w-Al0.75Sc0.25N with 6.25% Hf and 2.08% compensating vacancies on the cation sublattice, (0001) monodomain film, in-plane biaxial strain -1%, a single quasi-random Al32Sc12Hf3N48 configuration by DFT (LDA) (remark: not checked against measurements) → C11 309 GPa, C12 167 GPa, C13 136 GPa, C33 218 GPa, C44 98 GPa
loss of CO from Mo(CO)6 to give Mo(CO)5 in the gas phase by B2GP-PLYP-D3(BJ)//ωB97X-D3(BJ) (remark: not checked against measurements) → BDE(0 K) 1.76 eV
amorphous InZnO_x (In/Zn = 1/1), O atom (neighbours Zn at 1.87 Å (which has 4 O), Zn at 1.91 Å (4 O), In at 2.00 Å (5 O)), pristine structure from quench run 1, 1 eV line broadening, absolute energy scale set by the measured peak of ZnO by r²SCAN with half a core hole (remark: such values missed their lab check; a learned potential made the glass) → onset energy of the oxygen K-edge NEXAFS spectrum at the 0.25 Mb level 531.29 eV, absorption-weighted mean photon energy ⟨E⟩ at the O K edge from 528 to 548 eV 538.81 eV, O K-edge XAS peak position (1st of 3 peaks) 533.4 eV, position of the 2nd of 3 oxygen K-edge absorption peaks 535.3 eV, oxygen K-edge NEXAFS peak position (3rd peak out of 3) 537.7 eV
gaseous V(SH), name: (sulfanyl)vanadium by CCSD(T)//ωB97X-D3(BJ) (remark: not checked against measurements; not a one-electron transition, so may not be a spectrum's first strong band) → vertical electron affinity EA_v 1.05 eV, anion vertical detachment energy 1.21 eV
W(110) with adsorbed Si(CH3)3(N(CH3)2) by detailed balance with unit sticking on optB88-vdW//rev-vdW-DF2 (remark: the same calculation in rev-vdW-DF2 missed its lab check on binding energies) → log10 of the desorption rate constant in s⁻¹ at 200 °C 6.5, log10 of the desorption rate constant in s⁻¹ at 300 °C 8.6, log10 of the desorption rate constant in s⁻¹ at 400 °C 10.0
gas-phase dissociative electron attachment e⁻ + TiCl3(SMe) → TiCl2(SMe) + Cl⁻ by r²SCAN-D4//ωB97X-D3(BJ) (remark: not checked against measurements) → thermodynamic energy threshold E_thr at 0 K 0.75 eV
SiMe3(OEt) adsorbed on amorphous SiO2 with 4.1 F per nm², associative (non-dissociative) adsorption at 0.69 nm⁻² by r²SCAN+rVV10 (remark: one small patch, and a learned potential made the glass; the surface is metastable, as it has a lower form) → substrate deformation energy E_def,sub 0.04 eV, adsorbate distortion energy 0.05 eV, interaction energy of the deformed adsorbate and surface -0.74 eV, nonlocal dispersion contribution to the adsorption energy -0.54 eV
β-Ga2O3 (C2/m) with substitutional Cl_O at a concentration of 3.2×10²¹ cm⁻³ (5.56% of O sites), periodic array of neutral dopants, site beside 3 Ga (1 of them tetrahedral), at the undoped r2SCAN lattice, no spin-orbit coupling by LAK on r²SCAN geometries (remark: not checked against measurements) → Ω_cell × rms electron–dopant matrix element Mkk′ for k and k′ 0.87 Å⁻¹ apart at 1.74 eV from the band edge 27 eV Å³
conversion of surface-bound cyclo[C(CHCH)CCCHCHCH] to cyclo[C(CHC)CCCHCHCH] by O adatoms, with OH* as co-product, on Mo(321) by r²SCAN+rVV10//rev-vdW-DF2 (remark: the same calculation in rev-vdW-DF2 missed its lab check) → activation energy Ea (reference: reactants adsorbed separately) 1.14 eV
amorphous In-Ga-Zn oxide (In:Ga:Zn = 1:1:2), O atom (bonded to 1 In, 1 Ga and 2 Zn; 3.62 Å from the defect) at interstitial H (charge +1; as a hydroxyl; nearest metals Zn at 2.3 Å, Zn at 2.5 Å, Ga at 2.5 Å, In at 2.9 Å and Ga at 3.0 Å) by DFT (r2SCAN) (remark: not checked against measurements; a learned potential made the glass; without the cell's charged background, about 0.2 eV higher per unit of positive charge; with the core hole its sign may differ) → initial-state O 1s binding energy relative to the average for oxygen in the defect-free film 0.27 eV, initial-state O 1s core-level binding energy shift relative to the same atom in the defect-free structure 0.01 eV
neutral As atom interacting with a neutral Ta atom in vacuum, zero of energy at infinitely separated atoms, lowest electronic state obtained by scalar-relativistic Hartree-Fock (remark: not checked against measurements; lacks spin-orbit coupling, which matters here) → interaction energy ΔE_int at 1.6 Å 14.37 eV, interaction energy ΔE_int at 1.8 Å 4.852 eV, interaction energy ΔE_int at 2 Å 0.875 eV, interaction energy ΔE_int at 2.2 Å -0.589 eV
baddeleyite (ZrO2), O(i)–Si(Zr) pair, charge 0, at a 3-fold site of O, C1 symmetry, local vibrational mode: the 2nd highest of 2, mainly a stretch of O-Si by DFT (r2SCAN) (remark: its lab check passed, but had no case like this; the structure may be metastable in r2SCAN) → harmonic wavenumber shift Δν on substituting ¹⁸O for ¹⁶O at the defect's oxygen site -2.9 cm-1, ²⁸Si→³⁰Si isotope shift of the harmonic frequency for the defect's Si atom -4.5 cm-1, harmonic isotopic shift on replacing ¹⁶O with ¹⁸O at a site 1.66 Å from the defect's Si -36.2 cm-1
pristine (101) face of TiO2 in the anatase structure, ordered monolayer of the thiol C11H22S (R-SH → RS* + H*, R = undec-10-enyl, H* on a surface anion), 3.45 molecules/nm², 2 per cell by r²SCAN+rVV10 on rev-vdW-DF2 geometries (remark: not checked against measurements; protons moved, so the layer isn't quite the equation's product) → per-molecule reaction energy ΔEr (from the uncoated surface and gaseous reactant, ΔEr < 0 favorable) -1.64 eV
vacancy of oxygen at the 180-degree domain wall on (010) in polar orthorhombic (Pca21) Hf0.5Zr0.5O2, for a defect in the +2 charge state on the 4-fold oxygen site at (0.25, 0.25, 0.25) of the nonpolar parent cell, one per 53 Å² of wall, cation layers alternating along c, tetragonal distortion inverted, polar layers in registry, Pbca-like wall advancing as O moves through the cation plane by PBEsol on r²SCAN+rVV10 geometries (remark: not checked against measurements) → ΔE‡ for motion of the undefected domain wall, same area of wall 0.729 eV
bare Rh(111), O atom (bonded to S) of intact adsorbed SO2, coverage 1.01 per nm² by r²SCAN ΔSCF on r²SCAN+rVV10 geometries (remark: not checked against measurements) → ΔBE(O 1s) vs. O bonded to S in SO2(g) (adsorbate-free surface work function Φ added) -4.80 eV, O 1s binding-energy shift excluding final-state relaxation, relative to O bound to S in gaseous SO2 and aligned to the vacuum level by adding the adsorbate-free work function -1.15 eV, electronic relaxation part of the work-function-corrected oxygen 1s XPS shift vs. O attached to S in SO2 vapour (Φ of the adsorbate-free surface added) -3.65 eV
amorphous mixed oxide of indium, gallium and zinc in the atomic proportions 1:3:6, O atom (bonded to 3 Zn; 3.06 Å from the defect) at interstitial H (charge -1; as H on metal; nearest metals Zn at 1.7 Å, In at 1.9 Å, Zn at 2.8 Å, Zn at 2.9 Å and Zn at 3.2 Å) by HSE06 on r²SCAN geometries (remark: such values missed their lab check; a learned potential made the glass; usually not the lowest form at this charge) → ¹⁷O QCC (C_Q) 4.80 MHz
SiBr2I2* → SiBrI2* + Br* on Si-terminated TiSi(210) (b < c < a) by harmonic transition-state theory on optB88-vdW//rev-vdW-DF2 (remark: the same calculation in rev-vdW-DF2 missed its lab check on barriers; an adsorbate has partly split; an earlier saddle may be higher; it probably has a faster way to split; the saddle is mainly another motion than the bond's breaking) → base-10 logarithm of the forward reaction rate constant in s⁻¹ at 200 °C 11.4, base-10 logarithm of the forward reaction rate constant in s⁻¹ at 300 °C 11.6, base-10 logarithm of the forward reaction rate constant in s⁻¹ at 400 °C 11.7
bare Si0.5Ge0.5(100) in the p(2×2) buckled-dimer reconstruction, reaction PCl3 → PCl2* + Cl*, A = 1.22 nm², P = 10 Pa by transition-state theory on r²SCAN+rVV10 (remark: this method missed its lab check on sticking probabilities; an upper limit; no saddle was found; one random arrangement of the alloy) → log10 of the reaction probability at 250 °C 0.0
single Cu adatom at an Sn-substituted B-type step of Cu(111), with every second edge atom replaced by Sn by transition-state theory on PBEsol with r²SCAN+rVV10's prefactor (remark: the same calculation in r2SCAN+rVV10 missed its lab check on barriers; the adatom is metastable, as it's lower once it enters or rearranges the surface; the added element's arrangement is assumed; the prefactor is assumed, and may be tenfold off; only a scale, as the barrier is under 3 kT) → exchange-mediated step-descent rate per path, 25 °C 1.6e+11 s⁻¹, exchange-mediated step-descent rate per path, 100 °C 2.6e+11 s⁻¹, exchange-mediated step-descent rate per path, 250 °C 4.7e+11 s⁻¹, exchange-mediated step-descent rate per path, 400 °C 6.5e+11 s⁻¹
clean TiN(100) surface with an adsorbed Pd_6 cluster, most stable structure that is 3D or stands on the surface by r²SCAN+rVV10 → closest Pd···Pd contact within the cluster 2.63 Å, shortest distance to a surface N atom 2.05 Å, cluster charge by Bader (QTAIM) partitioning -1.13 e, cluster-projected net spin moment, Hirshfeld scheme 0.0 μB, cluster adhesion energy referenced to the unrelaxed gas-phase cluster in its supported shape (positive means bound) 10.41 eV
oxidative attack of aqueous H2O2, together with HCl, on the Si–Ge bond of the SiGe model cluster Si(GeH3)(OH)2-GeH3, +3 explicit H2O, [preassociated etchant] = 1 M, stepwise oxidation by ωB97M-V/C-PCM//B3LYP-D4 (remark: this method missed its lab check) → ΔG of the reactant complex vs. separated reactants (25 °C) 12.9 kJ/mol, Gibbs free energy of the first transition state (Si-O bond formation and H transfer) relative to the separated reactants at 25 °C 56.9 kJ/mol, ΔGIM relative to the sum of the isolated reactants (adduct intermediate, T = 25 °C) 46.3 kJ/mol, free energy of the second transition state (formation of the Ge-O bond, cleavage of the Si-Ge and O-O bonds and hydrogen transfer) with respect to the isolated reactants at 25 °C 95.1 kJ/mol, relative Gibbs energy of the post-reaction complex (25 °C, separated reactants as zero) -470.0 kJ/mol
interstitially dissolved C at the (112)[1-10] symmetric tilt boundary in θ-CuAl2, area per solute atom of 0.83 nm² by RPBE (remark: not checked against measurements) → ΔE_seg for the preferred segregation site, vs an interstitial site in bulk CuAl2 (<0 = bound) -0.28 eV
neutral Rh atom interacting with a neutral Pb atom in vacuum, lowest state found, φ defined by V(r) = (Z_1Z_2e²/4πε_0r)φ(r) by scalar-relativistic r²SCAN (remark: not checked against measurements) → Coulomb screening function at an internuclear distance of 0.4 Å 0.0620, Coulomb screening function at an internuclear distance of 0.45 Å 0.0487, Coulomb screening function at an internuclear distance of 0.5 Å 0.0390, Coulomb screening function at an internuclear distance of 0.6 Å 0.0261, Coulomb screening function at an internuclear distance of 0.7 Å 0.0176, Coulomb screening function at an internuclear distance of 0.8 Å 0.0119
bare NiAl(110), Cl atom (bonded to Hf, and to Al of the surface; one of 4 alike) of intact adsorbed HfCl4, coverage 1.08 per nm² by PBEsol ΔSCF on r²SCAN+rVV10 geometries (remark: not checked against measurements) → ΔBE(Cl 2p3/2) vs. Cl bonded to Hf in HfCl4(g) (adsorbate-free surface work function Φ added) -2.51 eV